| compound | system | theory | remark | upper bound on log10(k∞/s⁻¹) at 200 °C | upper bound on log10(k∞/s⁻¹) at 300 °C | upper bound on log10(k∞/s⁻¹) at 400 °C |
|---|---|---|---|---|---|---|
| gas-phase reaction Te(SMe)2 → Te(SMe) + SMe | - | a collision-limit estimate on r²SCAN-D4//PBE0-D3(BJ) | not checked against measurements | -3.4 | 0.5 | 3.2 |
| gas-phase reaction SiH3(OSiH3) → SiH2(OSiH3) + H | - | a collision-limit estimate on ωB97M-V//PBE0-D3(BJ) | not checked against measurements | -25.8 | -18.2 | -12.9 |
| gas-phase reaction InCl2(OEt) → InCl2 + OEt | - | a collision-limit estimate on CCSD(T)//PBE0-D3(BJ) | not checked against measurements | -13.0 | -7.3 | -3.3 |
| gas-phase reaction Te(hmds)2 → Te(hmds) + hmds | hmds: bis(trimethylsilyl)amido | a collision-limit estimate on ωB97M-V//PBE0-D3(BJ) | not checked against measurements | -3.9 | 0.8 | 4.0 |
| gas-phase reaction Zr(NMe2)3(NiPr2) → Zr(NMe2)3 + NiPr2 | - | a collision-limit estimate on ωB97M(2)//PBE0-D3(BJ) | not checked against measurements | -21.1 | -13.8 | -8.8 |
| gas-phase reaction SiF(OMe)3 → Si(OMe)3 + F | - | a collision-limit estimate on ωB97M-V//PBE0-D3(BJ) | not checked against measurements | -58.3 | -45.1 | -35.8 |
| gas-phase reaction Li(iPrCp) → Li + iPrCp | - | a collision-limit estimate on ωB97M(2)//PBE0-D3(BJ) | not checked against measurements | -20.9 | -14.3 | -9.6 |
| gas-phase reaction ReCp(CO)2(SMe2) → ReCp(CO)2 + Me2S | - | a collision-limit estimate on ωB97M-V//PBE0-D3(BJ) | not checked against measurements | -3.2 | 0.7 | 3.4 |